Computed values

Calculations on BaCaZnBi$_{2}$ in Cmc2$_{1}$, no. 36 (+1.5% biaxial strain in the (001) plane, other dimensions held) with DFT-HSE06 yield a theoretical band gap of 0.42 eV.
Calculations on BaSrO4 in Cmmm (-0.5% biaxial strain in the (100) plane) with DFT-PBEsol yield a lowest optical phonon at the zone centre (negative if imaginary) of -136.4 cm⁻¹, a mean electronic relative permittivity of 3.543 and a long-wavelength refractive index (mean over directions) of 1.882.
Calculations on Ca$_{2}$Sn$_{3}$Al in P1, no. 1 with optB88-vdW yield a volume of 27.6 Å³ per atom.
With TASK, we obtain for Ba$_{3}$S$_{2}$Se in P$\bar{3}$m1, no. 164 a hole mass (harmonic mean over directions) of 0.797 m_e.